Simulation summary

barium bismuth ruthenium oxide (BaBiRuO6) (#149) was studied in r²SCAN shifted to the HSE06 gap, where its n(0) equals 2.31, its high-frequency dielectric constant ε∞ equals 5.36, its refractive index n (λ = 589 nm) equals 2.78, its zero-frequency electronic birefringence Δn(0) equals 0.349, its birefringence at 589 nm equals 0.857 and its energy at which direct absorption first reaches 1 per micrometre equals 2.18 eV.
Within r²SCAN+U+rVV10 shifted to the HSE06 gap, manganese gallium chloride (MnGa2Cl8) (#7) is found to have a n(0) of 1.75, a high-frequency dielectric constant ε∞ of 3.07, a refractive index n (λ = 589 nm) of 1.78, a zero-frequency electronic birefringence Δn(0) of 0.037, a birefringence at 589 nm of 0.040 and a reciprocal dispersive power of 41.
Within r²SCAN shifted to the HSE06 gap, LaBS3 (#12) is found to have a n(0) of 2.58, a high-frequency dielectric constant ε∞ of 6.64, a refractive index n (λ = 589 nm) of 2.74, a zero-frequency electronic birefringence Δn(0) of 0.109, a birefringence at 589 nm of 0.122 and a reciprocal dispersive power of 13.
sodium thallium manganese chloride (NaTl2MnCl6) (#87) was studied in r²SCAN+U+rVV10 shifted to the HSE06 gap, where its n(0) equals 2.03, its high-frequency dielectric constant ε∞ equals 4.13, its refractive index n (λ = 589 nm) equals 1.99, its zero-frequency electronic birefringence Δn(0) equals 0.128, its birefringence at 589 nm equals 0.270 and its energy at which direct absorption first reaches 1 per micrometre equals 1.72 eV.
thallium beryllium tin sulfide (Tl2BeSnS4) (#82) was studied in r²SCAN+rVV10 shifted to the HSE06 gap, where its n(0) equals 2.63, its high-frequency dielectric constant ε∞ equals 6.93, its refractive index n (λ = 589 nm) equals 2.86, its zero-frequency electronic birefringence Δn(0) equals 0.246, its birefringence at 589 nm equals 0.303 and its energy at which direct absorption first reaches 1 per micrometre equals 3.07 eV.
Within r²SCAN+rVV10 shifted to the HSE06 gap, SrNaI2Br (#11) is found to have a n(0) of 1.81, a high-frequency dielectric constant ε∞ of 3.26, a refractive index n (λ = 589 nm) of 1.85, a zero-frequency electronic birefringence Δn(0) of 0.022, a birefringence at 589 nm of 0.024 and a reciprocal dispersive power of 27.
KNa2MnBr6 (P1) was studied in r²SCAN+U+rVV10 shifted to the HSE06 gap, where its n(0) equals 1.98, its high-frequency dielectric constant ε∞ equals 3.92, its refractive index n (λ = 589 nm) equals 1.72, its zero-frequency electronic birefringence Δn(0) equals 0.356, its birefringence at 589 nm equals 0.565 and its energy at which direct absorption first reaches 1 per micrometre equals 1.17 eV.
Within r²SCAN+rVV10 shifted to the HSE06 gap, cesium lithium lanthanum sulfide (CsLiLa2S4) (#63) is found to have a n(0) of 2.21, a high-frequency dielectric constant ε∞ of 4.87, a refractive index n (λ = 589 nm) of 2.32, a zero-frequency electronic birefringence Δn(0) of 0.037, a birefringence at 589 nm of 0.046 and a reciprocal dispersive power of 14.
C24H22Mn3N28 (#5) was studied in r²SCAN+rVV10 shifted to the HSE06 gap, where its n(0) equals 1.90, its high-frequency dielectric constant ε∞ equals 3.62, its refractive index n (λ = 589 nm) equals 2.06, its zero-frequency electronic birefringence Δn(0) equals 0.451, its birefringence at 589 nm equals 0.591 and its energy at which direct absorption first reaches 1 per micrometre equals 1.86 eV.
Mg3WO6 (R-3) was studied in r²SCAN shifted to the HSE06 gap, where its n(0) equals 1.98, its high-frequency dielectric constant ε∞ equals 3.91, its refractive index n (λ = 589 nm) equals 2.03, its zero-frequency electronic birefringence Δn(0) equals 0.014, its birefringence at 589 nm equals 0.016 and its reciprocal dispersive power equals 26.
Within r²SCAN+rVV10 shifted to the HSE06 gap, MgC2S2O6F6 (#148) is found to have a n(0) of 1.50, a high-frequency dielectric constant ε∞ of 2.24, a refractive index n (λ = 589 nm) of 1.51, a zero-frequency electronic birefringence Δn(0) of 0.049, a birefringence at 589 nm of 0.050 and a reciprocal dispersive power of 87.
Within r²SCAN shifted to the HSE06 gap, Rb2LiAg3F12 (R-3) is found to have a n(0) of 1.68, a high-frequency dielectric constant ε∞ of 2.82, a refractive index n (λ = 589 nm) of 1.72, a zero-frequency electronic birefringence Δn(0) of 0.146, a birefringence at 589 nm of 0.166 and a reciprocal dispersive power of 20.
Within r²SCAN+rVV10 shifted to the HSE06 gap, C9H10Cl2N2 (#2) is found to have a n(0) of 1.87, a high-frequency dielectric constant ε∞ of 3.49, a refractive index n (λ = 589 nm) of 1.95, a zero-frequency electronic birefringence Δn(0) of 0.424, a birefringence at 589 nm of 0.504 and a reciprocal dispersive power of 13.
C15H14BrN2O3V (#7) was studied in r²SCAN+rVV10 shifted to the HSE06 gap, where its n(0) equals 1.87, its high-frequency dielectric constant ε∞ equals 3.50, its refractive index n (λ = 589 nm) equals 1.94, its zero-frequency electronic birefringence Δn(0) equals 0.220, its birefringence at 589 nm equals 0.276 and its reciprocal dispersive power equals 15.
Y2H2IBr3 (P3m1) was studied in r²SCAN shifted to the HSE06 gap + spin-orbit coupling, where its n(0) equals 2.15, its high-frequency dielectric constant ε∞ equals 4.61, its refractive index n (λ = 589 nm) equals 2.22, its zero-frequency electronic birefringence Δn(0) equals 0.060, its birefringence at 589 nm equals 0.076 and its reciprocal dispersive power equals 20.
rubidium scandium uranium telluride (Rb3Sc2UTe6) (#12) was studied in r²SCAN+rVV10 shifted to the HSE06 gap, where its n(0) equals 2.59, its high-frequency dielectric constant ε∞ equals 6.69, its refractive index n (λ = 589 nm) equals 2.63, its zero-frequency electronic birefringence Δn(0) equals 0.317, its birefringence at 589 nm equals 0.222 and its energy at which direct absorption first reaches 1 per micrometre equals 1.26 eV.
ZnCr2O(PO4)2 (Pnma) was studied in r²SCAN+U shifted to the HSE06 gap, where its n(0) equals 1.82, its high-frequency dielectric constant ε∞ equals 3.31, its refractive index n (λ = 589 nm) equals 1.85, its zero-frequency electronic birefringence Δn(0) equals 0.058, its birefringence at 589 nm equals 0.061 and its reciprocal dispersive power equals 39.
Within r²SCAN+U shifted to the HSE06 gap, aluminum titanium oxide (AlTi2O4) (#82) is found to have a n(0) of 2.78, a high-frequency dielectric constant ε∞ of 7.71, a refractive index n (λ = 589 nm) of 1.73, an energy at which direct absorption first reaches 1 per micrometre of 1.18 eV, a calculated absorption onset energy minus bandgap of 0.03 eV and an energy at which direct absorption first reaches 10 per micrometre of 1.29 eV.
C18H16O5 (#2) was studied in r²SCAN+rVV10 shifted to the HSE06 gap, where its n(0) equals 1.81, its high-frequency dielectric constant ε∞ equals 3.27, its refractive index n (λ = 589 nm) equals 1.87, its zero-frequency electronic birefringence Δn(0) equals 0.424, its birefringence at 589 nm equals 0.501 and its reciprocal dispersive power equals 16.
strontium bismuth indium selenide (Sr2BiInSe5) (#36) was studied in r²SCAN+rVV10 shifted to the HSE06 gap, where its n(0) equals 2.81, its high-frequency dielectric constant ε∞ equals 7.88, its refractive index n (λ = 589 nm) equals 3.20, its zero-frequency electronic birefringence Δn(0) equals 0.146, its birefringence at 589 nm equals 0.216 and its energy at which direct absorption first reaches 1 per micrometre equals 2.32 eV.
Within r²SCAN shifted to the HSE06 gap, Rb2BeO2 (C2/m) is found to have a n(0) of 1.61, a high-frequency dielectric constant ε∞ of 2.59, a refractive index n (λ = 589 nm) of 1.63, a zero-frequency electronic birefringence Δn(0) of 0.045, a birefringence at 589 nm of 0.056 and a reciprocal dispersive power of 34.
Within r²SCAN shifted to the HSE06 gap, lanthanum silver niobium oxide (LaAgNb2O7) (#119) is found to have a n(0) of 2.11, a high-frequency dielectric constant ε∞ of 4.44, a refractive index n (λ = 589 nm) of 2.17, a zero-frequency electronic birefringence Δn(0) of 0.116, a birefringence at 589 nm of 0.127 and an energy at which direct absorption first reaches 1 per micrometre of 4.47 eV.
hexagonal Rb3Sb (#194) was studied in r²SCAN+rVV10 shifted to the HSE06 gap, where its n(0) equals 2.56, its high-frequency dielectric constant ε∞ equals 6.57, its refractive index n (λ = 589 nm) equals 2.39, its zero-frequency electronic birefringence Δn(0) equals 0.172, its birefringence at 589 nm equals 1.015 and its energy at which direct absorption first reaches 1 per micrometre equals 0.86 eV.
Within r²SCAN+rVV10 shifted to the HSE06 gap, C12H14CoLiN10O2 (#15) is found to have a n(0) of 1.62, a high-frequency dielectric constant ε∞ of 2.62, a refractive index n (λ = 589 nm) of 1.64, a zero-frequency electronic birefringence Δn(0) of 0.144, a birefringence at 589 nm of 0.152 and a reciprocal dispersive power of 43.